{"formula": "gas-phase reaction Y(MeCp)3 → Y(MeCp)2 + MeCp", "xc": "a collision-limit estimate on ωB97M(2)//PBE0-D3(BJ)", "remark": "not checked against measurements", "log10 of an upper bound on the high-pressure rate constant in s⁻¹ at 200 °C": -22.5, "log10 of an upper bound on the high-pressure rate constant in s⁻¹ at 300 °C": -14.9, "log10 of an upper bound on the high-pressure rate constant in s⁻¹ at 400 °C": -9.5}
{"formula": "gas-phase reaction HfF4(py) → HfF4 + pyridine", "case": "py: pyridine", "xc": "a collision-limit estimate on ωB97M(2)//PBE0-D3(BJ)", "remark": "not checked against measurements", "log10 of an upper bound on the high-pressure rate constant in s⁻¹ at 200 °C": 5.2, "log10 of an upper bound on the high-pressure rate constant in s⁻¹ at 300 °C": 7.4, "log10 of an upper bound on the high-pressure rate constant in s⁻¹ at 400 °C": 8.9}